Relaxed structures from a DFT study of Na on Mg's site in MgZnO2 (Pmc21)

They can include metastable forms and reference structures, such as a clean host or a free molecule. Learned potentials proposed many of the starting structures, and made any amorphous part.

A periodic cell (Mg15NaO32Zn16, net moment 1 μB), relaxed in HSE06:
64
Lattice="-6.5291 5.614 5.1527 -6.5291 5.614 -5.1527 -6.5291 -5.614 5.1527" pbc="T T T"
Mg -6.534 4.633 -2.548
O -8.186 3.731 -1.979
O -4.89 3.731 -1.974
O -9.808 6.5 -1.958
Zn -11.425 3.873 -0.051
Mg -9.708 0.886 -0.045
Mg -6.53 0.944 -0.012
Mg -3.276 0.964 0.002
Zn -8.159 3.721 -0.008
Zn -4.889 3.717 0.003
Mg -9.789 6.558 -0.001
Zn -11.438 9.312 -0.002
O -8.16 1.845 0.594
O -4.923 1.84 0.592
O -6.536 4.646 0.576
O -13.065 4.694 0.588
O -9.783 4.68 0.615
O -11.42 7.422 0.59
O -11.194 2.021 0.704
O -13.045 10.13 0.674
Mg -3.257 -0.96 2.547
Mg -9.806 -0.976 2.569
Mg -6.542 -0.962 2.567
Zn -4.892 1.844 2.574
Zn -14.711 1.87 2.589
Zn -8.155 1.858 2.581
Mg -6.525 4.629 2.554
Mg -13.078 4.663 2.562
Mg -9.783 4.66 2.592
Zn -14.692 7.48 2.553
Zn -11.428 7.474 2.568
Zn -11.456 1.857 2.751
O -4.895 -1.869 3.15
O -11.437 3.761 3.143
O -8.168 -1.86 3.157
O -13.072 0.907 3.216
O -9.802 0.907 3.158
O -6.535 0.904 3.179
O -8.164 3.734 3.159
O -4.895 3.724 3.158
O -14.695 3.768 3.176
O -16.336 6.527 3.165
O -13.069 6.528 3.172
O -9.797 6.528 3.18
Na -6.554 -4.668 5.128
Zn -8.196 -1.864 5.146
Mg -9.794 0.944 5.138
Mg -6.54 0.961 5.149
Zn -14.695 3.732 5.149
Zn -11.431 3.775 5.147
Mg -13.074 0.932 5.23
Zn -8.146 3.734 5.156
O -8.181 1.834 5.731
O -14.714 1.867 5.724
O -11.413 1.884 5.662
O -9.793 4.692 5.733
O -8.31 -3.652 5.817
O -9.825 -0.898 5.753
O -16.338 4.678 5.752
O -13.068 4.693 5.751
Mg -9.805 -0.972 7.715
Zn -14.694 1.866 7.725
Zn -11.418 1.867 7.664
O -13.04 0.913 8.08

A periodic cell (Mg15NaO32Zn16, charge +1, net moment 2 μB), relaxed in HSE06 with forces of up to 0.11 eV/Å left:
64
Lattice="-6.5291 5.614 5.1527 -6.5291 5.614 -5.1527 -6.5291 -5.614 5.1527" pbc="T T T"
Mg -6.525 4.633 -2.582
Mg -9.772 4.671 -2.587
O -8.168 3.743 -1.974
O -4.893 3.74 -1.968
O -9.788 6.518 -1.951
Mg -9.687 0.885 -0.025
Na -13.065 0.976 0.028
Mg -6.524 0.955 0.002
Mg -3.29 0.971 0.013
Zn -8.159 3.733 -0.005
Zn -4.882 3.73 0.005
Zn -11.427 3.9 -0.031
Mg -13.065 6.593 0.01
Mg -9.783 6.561 0.005
Zn -11.408 9.308 0.009
O -8.149 1.867 0.609
O -4.925 1.863 0.609
O -13.066 4.709 0.601
O -9.777 4.686 0.628
O -6.533 4.691 0.595
O -11.405 7.429 0.606
O -13.032 10.144 0.631
O -11.168 2.038 0.691
Mg -6.521 4.525 2.542
Mg -9.81 -0.957 2.582
Mg -6.539 -0.937 2.576
Zn -4.881 1.845 2.59
Zn -14.711 1.885 2.569
Zn -8.162 1.858 2.595
Mg -13.073 4.669 2.578
Mg -9.788 4.653 2.606
Zn -14.678 7.488 2.571
Zn -11.443 7.481 2.58
Zn -11.435 1.874 2.709
O -4.896 -1.862 3.163
O -8.163 -1.849 3.165
O -13.058 0.918 3.16
O -9.804 0.917 3.175
O -6.532 0.924 3.192
O -8.165 3.739 3.174
O -4.878 3.733 3.17
O -14.688 3.762 3.19
O -11.438 3.76 3.166
O -16.342 6.525 3.18
O -13.068 6.534 3.187
O -9.797 6.529 3.187
Mg -13.066 0.938 5.138
Mg -9.79 0.958 5.147
Zn -8.195 -1.83 5.161
Zn -14.673 3.744 5.154
Zn -8.16 3.735 5.169
Zn -11.43 3.788 5.154
O -11.437 1.879 5.699
O -8.314 -3.632 5.795
O -9.827 -0.883 5.756
O -8.181 1.848 5.753
O -14.677 1.856 5.755
O -16.314 4.672 5.765
O -13.059 4.701 5.764
O -9.797 4.702 5.752
Zn -11.317 1.928 7.646
Mg -9.791 -0.975 7.715
Zn -14.805 1.934 7.706
O -13.049 0.926 8.031

A periodic cell (Mg15NaO32Zn16, charge +1, net moment 2 μB), relaxed in DD-RSH-CAM with forces of up to 0.11 eV/Å left:
64
Lattice="-6.5291 5.614 5.1527 -6.5291 5.614 -5.1527 -6.5291 -5.614 5.1527" pbc="T T T"
Mg -6.531 4.615 -2.555
O -8.181 3.732 -1.981
O -4.878 3.735 -1.981
O -9.81 6.504 -1.965
Mg -9.668 0.874 -0.06
Mg -3.394 0.876 -0.061
Zn -11.411 3.915 -0.085
Mg -6.527 0.95 -0.012
Zn -8.16 3.719 -0.007
Zn -4.904 3.718 -0.006
Mg -9.798 6.544 0.001
Zn -11.449 9.321 -0.002
O -8.148 1.838 0.592
O -4.912 1.84 0.592
O -6.533 4.646 0.583
O -13.061 4.688 0.591
O -9.783 4.686 0.614
O -11.413 7.428 0.583
O -11.165 2.017 0.699
O -13.063 10.139 0.676
Mg -9.81 -0.963 2.547
Mg -6.534 -0.953 2.542
Mg -3.251 -0.965 2.553
Zn -8.152 1.853 2.583
Zn -4.912 1.853 2.582
Mg -6.527 4.636 2.554
Mg -13.063 4.668 2.571
Mg -9.778 4.651 2.578
Zn -14.685 7.479 2.553
Zn -11.435 7.479 2.56
Zn -14.702 1.859 2.809
Zn -11.423 1.857 2.821
O -8.166 -1.865 3.134
O -4.9 -1.866 3.13
O -13.062 0.895 3.203
O -9.784 0.89 3.192
O -6.532 0.891 3.188
O -8.162 3.733 3.154
O -4.896 3.731 3.159
O -14.696 3.768 3.158
O -11.429 3.764 3.155
O -16.331 6.525 3.163
O -13.061 6.525 3.177
O -9.786 6.528 3.162
Na -6.506 -4.704 5.111
Zn -8.182 -1.703 5.071
Zn -8.146 3.709 5.148
Mg -13.066 0.909 5.229
Mg -9.789 0.935 5.159
Mg -6.528 0.966 5.15
Zn -14.686 3.752 5.154
Zn -11.427 3.76 5.153
O -8.171 1.815 5.731
O -14.711 1.864 5.668
O -11.416 1.865 5.657
O -16.331 4.678 5.738
O -13.059 4.699 5.739
O -9.785 4.684 5.745
O -9.812 -0.926 5.758
O -8.421 -3.604 5.854
Mg -9.815 -0.963 7.722
Zn -14.694 1.861 7.667
Zn -11.418 1.861 7.66
O -13.055 0.923 8.094
